Simulation summary

Compound  Symmetry  Case  Method  Result  experimental value
trigonal Mg₂ZnF₆  P321  -  DFT (r2SCAN)  shear modulus 48 GPa  -
tetragonal ScRhAl₅  P4/mmm  -  DFT (r2SCAN)  shear modulus 72.2 GPa; Young's modulus of elasticity 178 GPa  -
monoclinic RbTlTeO₃  P2₁/c  -  r²SCAN+rVV10  shear modulus 7.9 GPa; Young's modulus of elasticity 21 GPa  -
rhombohedral AgLuS₂  R3̄m  -  r²SCAN+rVV10  shear modulus 20 GPa; Young's modulus of elasticity 55 GPa  -
rhombohedral Rb₃TmU₃O₁₂  R3̄m  -  DFT (r2SCAN)  shear modulus 70 GPa; Young's modulus of elasticity 179 GPa  -
monoclinic Rb₂(N₃)Cl  C2/m  -  r²SCAN+rVV10  shear modulus 5.8 GPa; Young's modulus of elasticity 15.6 GPa  -
tetragonal ErNb₄C₅  I4/m  -  DFT (r2SCAN)  shear modulus 192 GPa; Young's modulus of elasticity 467 GPa  -
orthorhombic La₅DyAl₂  Amm2  -  DFT-PBEsol  shear modulus 22 GPa; Young's modulus of elasticity 57 GPa  -
SrAl2O4  I-4  -  DFT (r2SCAN)  shear modulus 31.6 GPa; Young's modulus of elasticity 83.1 GPa  -
tetragonal FrUTaO₆  P4₁22  -  DFT (r2SCAN)  shear modulus 62 GPa; Young's modulus of elasticity 153 GPa  -
hexagonal BaCa₃OCl₆  P6₃mc  -  r²SCAN+rVV10  shear modulus 18.7 GPa; Young's modulus of elasticity 49.2 GPa  -
tetragonal Na₄WO₅  I4  -  DFT (r2SCAN)  shear modulus 33 GPa; Young's modulus of elasticity 81 GPa  -
monoclinic Tl₂I₄O₃  Cm  spin polarization neglected  r²SCAN+rVV10  shear modulus 7.2 GPa; Young's modulus of elasticity 18.9 GPa  -
tetragonal NaLuF₄  I4₁/amd  -  DFT (r2SCAN)  shear modulus 40 GPa; Young's modulus of elasticity 103 GPa  -
tetragonal Na₂HgSiS₄  I4̄  -  r²SCAN+rVV10  shear modulus 7.6 GPa; Young's modulus of elasticity 21.3 GPa  -
NiMnF6  R-3  -  r²SCAN+U  shear modulus 40 GPa; Young's modulus of elasticity 90 GPa  -
rhombohedral CdUO₄  R3̄m  -  DFT (r2SCAN)  shear modulus 50 GPa; Young's modulus of elasticity 136 GPa  -
triclinic NaTeOF₅  P1  -  DFT (r2SCAN)  shear modulus 9 GPa; Young's modulus of elasticity 21 GPa  -
MoSiP  P4/nmm  -  DFT (r2SCAN)  shear modulus 95.9 GPa; Young's modulus of elasticity 246 GPa  -
orthorhombic Mo₄Ni₃Al₅B₄  Pmmm  -  DFT (r2SCAN)  shear modulus 120 GPa; Young's modulus of elasticity 304 GPa  -
orthorhombic ZrNHCl₂  Pnma  -  r²SCAN+rVV10  shear modulus 27.9 GPa; Young's modulus of elasticity 68.5 GPa  -
tetragonal Ba₂TiSi₂O₈  P4bm  -  DFT-PBEsol  shear modulus 33 GPa; Young's modulus of elasticity 88 GPa  shear modulus = 43.3 GPa (fresnoite, 298 K, isotropic average)
K2Sn2O3  I213  -  r²SCAN+rVV10  shear modulus 20.6 GPa; Young's modulus of elasticity 50.2 GPa  -
Tl3TmU3O12  R-3m  -  DFT (r2SCAN)  shear modulus 61 GPa; Young's modulus of elasticity 160 GPa  -
hexagonal Li₂TmZn₄  P6₃/mmc  -  DFT (r2SCAN)  shear modulus 25 GPa; Young's modulus of elasticity 63 GPa  -
tetragonal ThHg₆  P4/mmm  -  DFT (r2SCAN)  shear modulus 18 GPa; Young's modulus of elasticity 49 GPa  -
Ca2MgMoO6  P21/c  -  r²SCAN+U  shear modulus 85 GPa; Young's modulus of elasticity 215 GPa  -
cubic RhCuBe₂  Fm3̄m  -  DFT (r2SCAN)  shear modulus 74.8 GPa; Young's modulus of elasticity 199 GPa  -
monoclinic Cs₂RbBiF₆  P2₁/c  -  DFT (r2SCAN)  shear modulus 9 GPa; Young's modulus of elasticity 25 GPa  -
monoclinic KCl₃  P2₁/c  -  r²SCAN+rVV10  shear modulus 5.8 GPa; Young's modulus of elasticity 15.1 GPa  -
perovskite HoScO₃  -  -  DFT (r2SCAN)  shear modulus 90 GPa; Young's modulus of elasticity 232 GPa  -
Cu  -  -  DFT (r2SCAN)  shear modulus 58 GPa; Young's modulus of elasticity 155 GPa  shear modulus = 44 GPa (approximate value), Young's modulus = 120 GPa (fcc)